Simulation summary

crystal, symmetry, method, volume per atom [Å³/atom]
ScMn2C2, Fddd, DFT-HSE06, 10.4